non-crystalline HfO2 with 6.7 surface OH groups per square nanometer, reaction O-H* + WF6 → O-WF5* + HF, simulation cell cross-section 1.19 nm²
functional: rev-vdW-DF2//r²SCAN+rVV10
remark: not checked against measurements; one patch of a glass that a learned potential made
ΔE, separated reactants → adsorbed products: -1.44 eV
reaction energy from the separated reactants to the separated products: -0.78 eV
product desorption energy: 0.65 eV

bimolecular gas-phase abstraction step H + SiF4 → SiF3 + HF
functional: transition-state theory with Eckart tunneling on ωB97M-V//ωB97X-D3(BJ)
log10 of the high-pressure-limit rate constant (cm³ molecule⁻¹ s⁻¹) at 100 °C: -35.3
log10 of the high-pressure-limit rate constant (cm³ molecule⁻¹ s⁻¹) at 200 °C: -29.9
log10 of the high-pressure-limit rate constant (cm³ molecule⁻¹ s⁻¹) at 300 °C: -26.3
log10 of the high-pressure-limit rate constant (cm³ molecule⁻¹ s⁻¹) at 400 °C: -23.8

pre-reactive complex in the gas-phase reaction of RhCl(CO)2 with HN(CH3)2 forming Rh(N(CH3)2)(CO)2 and HCl, total electron spin 0
functional: PBE0-D3(BJ)//ωB97X-D3(BJ)
remark: not checked against measurements
H(298 K) − ΣH(free reactants, 298 K): -169.1 kJ/mol

wurtzite AlN (space group P63mc), vacancy of Al, net spin 2 μB at charge -1 and 1 μB at charge -2
functional: r²SCAN
remark: this method missed its lab check
ε(2-/1-) − E_v: 1.92 eV
E_c − ε(2-/1-): 2.98 eV

F on O's site in amorphous In-Ga oxide (In:Ga = 3:1), at an O site originally bonded to In at 2.06 Å, In at 2.07 Å, In at 2.10 Å, Fermi level at the conduction band minimum, against ½F2 and ½O2
functional: HISS
remark: a learned potential made the glass; not checked against measurements; one site in one model
formation energy in charge state +1: -1.13 eV
formation energy in charge state -1: 0.48 eV

gas-phase dissociation nHexNH2 → CH3CH2CH2CH2CH2 + CH2NH2, parent molecule: hexylamine
functional: r²SCAN-D4//ωB97X-D3(BJ)
remark: not checked against measurements
bond dissociation energy at 0 K: 3.07 eV

non-crystalline TiO2 with 4.1 surface OH groups per square nanometer, bis(ethylcyclopentadienyl)ruthenium adsorbed on a full inhibitor layer of bis(dimethylamino)dimethylsilane (bound by SiMe2(NMe2)2 + H* → SiC4H12N* + C2H7N; 2.0 per nm²), less one molecule per cell,, simulation cell cross-section 1.46 nm²
functional: optB88-vdW//r²SCAN+rVV10
remark: not checked against measurements; one patch of a glass that a learned potential made
molecular adsorption energy (negative if bound): -1.27 eV

BCl3 adsorbed on amorphous SiO2 with 4.1 Si-CH3 per nm², coverage 0.69 per nm², intact
functional: rev-vdW-DF2//r²SCAN+rVV10
remark: not checked against measurements; one small patch, and a learned potential made the glass; at best metastable, as a reacted form is lower in r2SCAN+rVV10
adsorption energy, negative when adsorption is favourable: -0.40 eV